We ran LAK on rhombohedral InGaAl3P5(11-20) surface [R3m] (film thickness 5.9 Å) and found that its ionization energy is 5.82 eV. When Rh5Si2Ge [Pbam] is calculated with DFT (PBEsol), the calculated band gap is 0.00 eV. When hexagonal TaCrAlC(11-20) surface [P-6m2] (film thickness 6.0 Å) is calculated with DFT (r2SCAN), the work function is 3.92 eV. When rhombohedral ScHf2Rh4Zn [R-3m] is calculated with DFT (r2SCAN), the lattice constant a is 4.486 Å and the lattice constant c is 22.05 Å. When RbH2SeI [Pmma] is calculated with rev-vdW-DF2, the shear modulus (Hill average) is 3.02 GPa, the Young's modulus (Hill average) is 7.81 GPa and the Poisson's ratio (Hill average) is 0.294. When a Nb atom occupying a Mo lattice site in cubic V2MoCr [Fm-3m] (1/8 substitution) is calculated with hybrid DFT (HSE06), the substitution energy is 0.71 eV. We ran r2SCAN+D3(BJ) on monoclinic ZrTaSn2S8 [P2/m] and found that its lattice constant a is 6.219 Å, its lattice constant b is 3.577 Å and its lattice constant c is 11.78 Å. We ran hybrid DFT (HSE06) on monoclinic CaIn2TeS3 [C2] and found that its energy of formation is -0.95 eV/atom. When hexagonal UPdGa [P-62m] is calculated with hybrid DFT (HSE06), the calculated band gap is 0.00 eV. When a neutral Ni-site vacancy (10-fold site) in monoclinic LaNb2Ni9 [C2/m] (36-site supercell, all Δμ = 0 relative to the elemental phases) is calculated with hybrid DFT (HSE06) (remark: doubtful: it includes the strain energy of another functional's geometry), the defect formation energy is 1.41 eV. When the (001) surface of Ca3Ag2F8 [P2/m] (9.6 Å film) is calculated with r2SCAN+D3(BJ)-ATM, the surface energy is 0.49 J/m2. When Hf5Zr3N8 [P2/m] is calculated with LAK (remark: doubtful: it includes the strain energy of another functional's geometry), the energy of formation is -1.82 eV/atom. When K2TlBr3 [Immm] is calculated with HSE12, the calculated smallest direct gap is 4.854 eV. We ran r2SCAN+D3(BJ)-ATM on hexagonal aluminum diboride(10-11) surface [P6/mmm] (film thickness 18.3 Å) and found that its surface energy is 1.74 J/m2. When KGaSe2 [C2/c] is calculated with DFT (PBEsol), the transverse speed of sound in a polycrystal is 1.497 km/s and the elastic Debye temperature is 161.1 K. When a 2D slab of rhombohedral magnesium iodide [R-3m] (N = 2 layers) is calculated with MS1, the electron affinity is 2.42 eV. We ran mBEEF on an In atom occupying an Al lattice site (next to 6 Al and 6 V) in tetragonal V2Al3 [P4/m] (1/18 substitution) (remark: doubtful: it includes the strain energy of another functional's geometry) and found that its substitution energy is 0.96 eV. We ran SevenNet-0 (machine-learned potential) on monoclinic Ba2Bi2O2Te3(010) surface [C2/m] (film thickness 8.7 Å) and found that its surface energy is 0.29 J/m2. When tetragonal CuGa2Te4(101) surface [I-42m] (film thickness 15.5 Å) is calculated with DFT (r2SCAN), the surface energy is 0.43 J/m2. We ran DFT (r2SCAN) on a neutral native Si interstitial in rhombohedral GeSi13 [R3] (Si-rich environment, 28 atoms per supercell) and found that its defect formation energy is 4.14 eV. We ran DFT (r2SCAN) on a neutral As vacancy (site 2 of 5) in In8P3As5 [P3m1] (48-atom cell, from the pure elements) (remark: doubtful) and found that its defect formation energy is 2.70 eV. When a neutral Li interstitial in BaMg2As2 [I4/mmm] (45-atom cell, from the pure elements) is calculated with PET-OMat-S (machine-learned potential), the defect formation energy is 0.73 eV. We ran r2SCAN+rVV10 on a neutral Co-site vacancy (next to 6 Co and 8 Ga) in tetragonal RhCo4Ga5 [P4/mmm] (40-site supercell, all Δμ = 0 relative to the elemental phases) (remark: doubtful: it includes the strain energy of another functional's geometry) and found that its defect formation energy is 0.28 eV. When Bi substituting for Te in Cu2NiZnTe4 [I-42m] (1 in 16) is calculated with DFT (PBEsol), the substitution energy is 0.96 eV.